{"formula": "double perovskite ScBa2SbO6", "case": "ε_biax = +0.75% in the (001) plane", "xc": "N12", "strain energy Es [meV per atom]": 1.254, "mean biaxial stress (tension positive) [GPa]": 2.252}
{"formula": "SnIn2S", "sg": "I-42d, no. 122", "case": "[110] axis strained uniaxially by +0.75%", "xc": "mBEEF", "strain energy Es [meV per atom]": 0.246, "uniaxial tensile stress (negative in compression) [GPa]": 0.390}
{"formula": "Zr2CaTeO8", "sg": "Cmmm, no. 65", "case": "ε_biax = -3% in the (001) plane", "xc": "DFT (PBEsol)", "strain energy Es [meV per atom]": 22.71, "mean biaxial stress (tension positive) [GPa]": -9.760}
{"formula": "BaB2PbO6", "sg": "R-3, no. 148", "case": "ε_biax = +2% in the (10-10) plane", "xc": "MACE-MPA-0 (machine-learned potential)", "strain energy Es [meV per atom]": 4.338, "mean biaxial stress (tension positive) [GPa]": 2.397}